Calculated properties

Compound; System; Method; Electronic (clamped-ion) part of the piezoelectric coefficient e33 [C m⁻²]; Internal-strain contribution to the piezoelectric constant e33 [C m⁻²]; Clamped-ion elastic stiffness C33 [GPa]
vacancy-compensated Pb-doped Pca2₁ ZrO₂, Pb on 9.38% of cation sites and vacancies on 4.69% of O sites; stress-free, one quasi-random Zr29Pb3O61 cell, single domain, axis 1 the long one and 3 along the polarization as counted from fluorite; r²SCAN+rVV10; 0.63; -2.28; 384